1. Nb3Ta2Mo4 [P-3m1]: MACE-MPA-0 (machine-learned potential) wavenumber of the lowest-lying optical phonon at the Brillouin zone centre (negative if imaginary) 107.3 1/cm